1. Al₂Cu₅Au in #139: PBEsol electronic density of states near the Fermi level (within about 0.2 eV) 0.315 states/eV per atom, polycrystalline shear modulus in the Voigt-Reuss-Hill approximation 48.88 GPa, Young's modulus E in the Hill approximation 132.6 GPa, elastic stiffness c11 240.1 GPa, elastic stiffness c12 80.69 GPa, elastic stiffness c13 140.6 GPa
2. Sr2Ga3Ge in Pmm2, on the lattice of Sr2Al3Ge: r2SCAN electronic density of states near the Fermi level (within about 0.2 eV) 0.281 states/eV per atom, ħω_p (directional average) 3.079 eV, direction-averaged ρλ 32.28 10⁻¹⁶ Ω m²
3. MoW2N3 in R32: TPSS electronic density of states near the Fermi level (within about 0.2 eV) 0.515 states/eV per atom
4. CoHfGe₂ in #129, +4.5% biaxial strain in the (110) plane, other dimensions held: HSE06 (remark: doubtful: the k-mesh, or the interpolation on it, may be too coarse) electronic density of states near the Fermi level (within about 0.2 eV) 0.303 states/eV per atom
5. AlGa₂Ni₂ in #164, +1% biaxial strain in the (0001) plane, other dimensions held: TPSS electronic density of states near the Fermi level (within about 0.2 eV) 0.283 states/eV per atom
6. Y₂Ge in #166: mBEEF electronic density of states near the Fermi level (within about 0.2 eV) 0.687 states/eV per atom, Fermi velocity averaged over the Fermi surface 2.844 10⁵ m/s
7. AlGa₂HgBa in #119, on the lattice of BaZnGa2Al: optPBE-vdW electronic density of states near the Fermi level (within about 0.2 eV) 0.308 states/eV per atom
8. Ti5Mo in P-1: HSE06 electronic density of states near the Fermi level (within about 0.2 eV) 0.738 states/eV per atom
9. Sc₂N in #186, +2.4% biaxial strain in the (11-20) plane: LDA electronic density of states near the Fermi level (within about 0.2 eV) 0.932 states/eV per atom, total energy per atom referenced to zero strain 12.80 meV/atom, direction-averaged in-plane stress σip (positive for tension) 5.267 GPa
10. Sc₃C in #167, on the lattice of Sc3O: PBEsol electronic density of states near the Fermi level (within about 0.2 eV) 1.276 states/eV per atom
11. RhVNb₂ in #123: revTPSS electronic density of states near the Fermi level (within about 0.2 eV) 0.898 states/eV per atom, Fermi velocity averaged over the Fermi surface 2.952 10⁵ m/s
12. Al₂Mo₃Ti₃ in #25: r2SCAN+D3(BJ)+SOC electronic density of states near the Fermi level (within about 0.2 eV) 1.252 states/eV per atom